Computed values

Crystal	System	Functional	Lowest Wiberg bond order from Pt to hydroxide	Highest Wiberg bond order from Pt to hydroxide	Wiberg bond order from Pt to water
water-solvated [Pt(OH)4(H2O)2] complex	octahedral structure, 2S + 1 = 1	ωB97M-V/SMD//B3LYP-D4 with no outer waters	0.46	0.61	0.27